* α-aluminum oxide, defect pair of substitutional hafnium on the aluminum site and a hydrogen interstitial, charge +1, spin 1/2, about C1 symmetry, nucleus: H with 2 O at 1.78 to 2.03 Å, 1 Hf at 1.92 Å and 1 Al at 1.93 Å, part of the defect and with the most spin: PBEsol on HSE06 geometries (remark: this charge is never the stable one) isotropic ¹H hyperfine coupling a 1035 MHz, axial ¹H hyperfine coupling b (A∥ = a + 2b) 12.5 MHz, net spin on the atom (in its Voronoi cell) 0.523 electrons
* BN [F-43m], vacancy of N next to interstitial H, charge +1, spin 1/2, about C3v symmetry, nucleus: H with 1 B at 1.22 Å, part of the defect and with the most spin: PBEsol on HSE06 geometries isotropic ¹H hyperfine coupling a 160 MHz, axial ¹H hyperfine coupling b (A∥ = a + 2b) 25.3 MHz, net spin on the atom (in its Voronoi cell) 0.164 electrons